Calculated properties

r2SCAN meta-GGA gives MgMnSeS (No. 25) a m$_{h}$* along the heaviest direction of 7.64 m0, an energy separation between the highest and second-highest valence bands at the VBM k-point of 0.49 eV, a minimum energy separation to the next conduction band for states near the CBM of 0.31 eV and a minimum energy spacing between the highest and second-highest valence bands near the band edge of 0.24 eV.
a calculation of effective masses (r²SCAN on HSE06's structure, without spin-orbit coupling) predicts that GaSiS (No. 166) (remark: or more) has a m$_{h}$* along the heaviest direction of 50 m0.
r²SCAN+rVV10 gives cubic double perovskite cesium silver indium bromide a m$_{h}$* along the heaviest direction of 0.64 m0, an energy separation between the highest and second-highest valence bands at the VBM k-point of 0.00 eV, a minimum energy separation to the next conduction band for states near the CBM of 4.23 eV and a minimum energy spacing between the highest and second-highest valence bands near the band edge of 0.00 eV.
r²SCAN+rVV10 gives RbAg$_{3}$TeSe (No. 12) a m$_{h}$* along the heaviest direction of 8.08 m0, an energy separation between the highest and second-highest valence bands at the VBM k-point of 0.32 eV, a minimum energy separation to the next conduction band for states near the CBM of 1.03 eV, a minimum energy spacing between the highest and second-highest valence bands near the band edge of 0.10 eV, a max(⟨m$_{e}$*⟩, ⟨m$_{h}$*⟩) of 0.66 m0 and a contrast between the preferred directions of electrons and holes of 11.9.
r²SCAN+rVV10 predicts that SrMgGe (strontium magnesium germanide) (No. 62) has a m$_{h}$* along the heaviest direction of 0.53 m0, an energy separation between the highest and second-highest valence bands at the VBM k-point of 0.21 eV, a minimum energy separation to the next conduction band for states near the CBM of 0.17 eV, a minimum energy spacing between the highest and second-highest valence bands near the band edge of 0.00 eV, a max(⟨m$_{e}$*⟩, ⟨m$_{h}$*⟩) of 0.41 m0 and a contrast between the preferred directions of electrons and holes of 12.0.
r2SCAN meta-GGA predicts that LiYS$_{2}$ (lithium yttrium sulfide) (No. 156) has a m$_{h}$* along the heaviest direction of 4.19 m0, an energy separation between the highest and second-highest valence bands at the VBM k-point of 0.00 eV, a minimum same-k energy spacing from the lowest conduction band to the next near the conduction band minimum of 2.05 eV, a minimum energy spacing between the highest and second-highest valence bands near the band edge of 0.00 eV, an energy separation between the CBM and the opposite-spin conduction band edge of 0.00 eV and an energy separation between the VBM and the opposite-spin valence band edge of 0.00 eV.
r²SCAN+rVV10 predicts that B1 barium telluride has a m$_{h}$* along the heaviest direction of 0.64 m0, an energy separation between the highest and second-highest valence bands at the VBM k-point of 0.00 eV, a minimum energy separation to the next conduction band for states near the CBM of 2.88 eV and a minimum energy spacing between the highest and second-highest valence bands near the band edge of 0.00 eV.
r²SCAN+rVV10 gives BaPbS$_{2}$ (barium lead sulfide) (No. 6) a m$_{h}$* along the heaviest direction of 0.60 m0, an energy separation between the highest and second-highest valence bands at the VBM k-point of 1.40 eV, a minimum energy separation to the next conduction band for states near the CBM of 0.63 eV, a minimum energy spacing between the highest and second-highest valence bands near the band edge of 1.27 eV, an energy separation between the CBM and the opposite-spin conduction band edge of 0.00 eV and an energy separation between the VBM and the opposite-spin valence band edge of 0.00 eV.
r2SCAN meta-GGA gives LiGa$_{3}$Sb$_{2}$Se$_{2}$ (No. 115) a m$_{h}$* along the heaviest direction of 1.29 m0, an energy separation between the highest and second-highest valence bands at the VBM k-point of 0.00 eV, a minimum energy separation to the next conduction band for states near the CBM of 1.29 eV, a minimum energy spacing between the highest and second-highest valence bands near the band edge of 0.00 eV and a maximum electron or hole effective mass over all directions of 1.29 m0.
r2SCAN meta-GGA predicts that Sr$_{2}$AlSbO$_{6}$ (No. 139) has a m$_{h}$* along the heaviest direction of 3.01 m0, an energy separation between the highest and second-highest valence bands at the VBM k-point of 0.00 eV, a minimum energy separation to the next conduction band for states near the CBM of 2.81 eV, a minimum energy spacing between the highest and second-highest valence bands near the band edge of 0.00 eV, an energy separation between the CBM and the opposite-spin conduction band edge of 0.00 eV and an energy separation between the VBM and the opposite-spin valence band edge of 0.00 eV.
r2SCAN meta-GGA gives thallium tellurite (No. 5) a m$_{h}$* along the heaviest direction of 11.41 m0, a DOS effective mass m$_{d}$* for holes of 8.39 m0, an energy separation between the highest and second-highest valence bands at the VBM k-point of 0.17 eV, a minimum energy spacing between the highest and second-highest valence bands near the band edge of 0.09 eV, an electron–hole mass asymmetry (larger mean mass divided by smaller) of 2.09 and a max(⟨m$_{e}$*⟩, ⟨m$_{h}$*⟩) of 3.02 m0.
r²SCAN+rVV10 gives Tl$_{2}$MnTcCl$_{6}$ (thallium manganese technetium chloride) (No. 12) a m$_{h}$* along the heaviest direction of 6.87 m0, an energy separation between the highest and second-highest valence bands at the VBM k-point of 0.19 eV, a minimum energy separation to the next conduction band for states near the CBM of 0.15 eV and a minimum energy spacing between the highest and second-highest valence bands near the band edge of 0.06 eV.
r²SCAN+rVV10 predicts that PbGaI$_{5}$ (lead gallium iodide) (No. 85) has a m$_{h}$* along the heaviest direction of 3.78 m0, an energy separation between the highest and second-highest valence bands at the VBM k-point of 0.00 eV, a minimum energy separation to the next conduction band for states near the CBM of 0.00 eV, a minimum energy spacing between the highest and second-highest valence bands near the band edge of 0.00 eV and a limited conduction-band density-of-states mass of 2.43 m0.
r2SCAN meta-GGA predicts that Sr$_{2}$ZnTeO$_{6}$ (No. 12) has a m$_{h}$* along the heaviest direction of 3.43 m0, an energy separation between the highest and second-highest valence bands at the VBM k-point of 0.09 eV, a minimum same-k energy spacing from the lowest conduction band to the next near the conduction band minimum of 3.98 eV, a minimum energy spacing between the highest and second-highest valence bands near the band edge of 0.03 eV, an energy separation between the CBM and the opposite-spin conduction band edge of 0.00 eV and an energy separation between the VBM and the opposite-spin valence band edge of 0.00 eV.
r²SCAN+rVV10 gives Cs2AgSbI6 (Fm-3m) a m$_{h}$* along the heaviest direction of 0.32 m0, an energy separation between the highest and second-highest valence bands at the VBM k-point of 0.90 eV, a minimum energy separation to the next conduction band for states near the CBM of 2.36 eV, a minimum energy spacing between the highest and second-highest valence bands near the band edge of 0.80 eV and a max(⟨m$_{e}$*⟩, ⟨m$_{h}$*⟩) of 0.32 m0.
r2SCAN meta-GGA gives tungsten ditelluride (No. 187) a m$_{h}$* along the heaviest direction of 3.28 m0, an energy separation between the highest and second-highest valence bands at the VBM k-point of 2.51 eV, a minimum energy separation to the next conduction band for states near the CBM of 0.78 eV, a minimum energy spacing between the highest and second-highest valence bands near the band edge of 1.75 eV and a r²SCAN mean in-plane hole mass of 0.49 m0.